Calculated properties

hexagonal YCu2In3 intermetallic (P6/mmm, No. 191) | r²SCAN | V_zz at the In nucleus -7.20 ×10²¹ V/m² | quadrupole asymmetry parameter for indium 0.10 | absolute value of the nuclear quadrupole coupling constant of indium 134 MHz | In NQR frequency ν_NQR (highest line) 22.4 MHz
orthorhombic BaPdPtIn5 intermetallic (Imm2, No. 44) | r²SCAN | V_zz at the Ba nucleus 9.41 ×10²¹ V/m² | quadrupole asymmetry parameter for barium 0.22 | absolute value of the nuclear quadrupole coupling constant of barium 53.7 MHz | Ba NQR frequency ν_NQR (highest line) 27.1 MHz | V_zz at the Pd nucleus 1.07 ×10²¹ V/m² | quadrupole asymmetry parameter for palladium 0.39
Pt4Cu3Zn (I4/mmm) | r²SCAN | V_zz at the Zn nucleus -1.83 ×10²¹ V/m² | quadrupole asymmetry parameter for zinc 0.00 | absolute value of the nuclear quadrupole coupling constant of zinc 5.39 MHz | Zn NQR frequency ν_NQR (highest line) 1.62 MHz
Zr4Ti3Co2 (C2/m) | r²SCAN | V_zz at the Co nucleus 6.53 ×10²¹ V/m² | quadrupole asymmetry parameter for cobalt 0.36 | absolute value of the nuclear quadrupole coupling constant of cobalt 66.3 MHz | Co NQR frequency ν_NQR (highest line) 14.0 MHz